Computed values

| Crystal | Space group | System | Functional | Linear thermal expansivity α averaged over 300–1200 K in molecular dynamics with a DFT-corrected ML force field [ppm/°C] |
|---|---|---|---|---|
| Zr₃O₃N₂ | P-1 | temperature: 1200 | PET-MAD corrected by r2SCAN, by classical dynamics | 2.2 |